Calculations on the V_{Ga}× defect in In₃GaS₃Se₃ (No. 146) (vs. pure elements, 40 atoms/cell) with rMS-RPBEl (remark: doubtful: it includes the strain energy of another functional's geometry) yield an E_form of 3.47 eV.

Calculations on the Ta_{Nb}× defect (site 2 of 3) in TaNb₆ (No. 139) (supercell size: 35 atoms, chemical potential limit: Ta-rich) with r2SCAN+SOC yield an E_form of -0.01 eV.

Calculations on the V_{Cu}× defect (site 2 of 3) in PtCu₃ (No. 12) (supercell size: 32 atoms, chemical potential limit: Cu-rich) with GGA-PBEsol yield an E_form of 1.41 eV.

Calculations on the V_{O}× defect (4-fold site) in Na₄MoN₂O₂ (No. 2) (vs. pure elements, 36 atoms/cell) with r²SCAN yield an E_form of 5.07 eV.